Calculated properties

r²SCAN predicts that AlRhO3 (R3m) has a high-frequency dielectric constant ε_∞ of 5.70, a lowest zone-center optical phonon frequency of 198 cm^-1, a highest phonon frequency at Γ with the non-analytical term correction of 779 cm^-1 and an average polar-mode frequency ⟨ω⟩ of 483 cm^-1.

r²SCAN predicts that KNi2S3 (No. 63) has a theoretical energy band gap of 0.0 eV.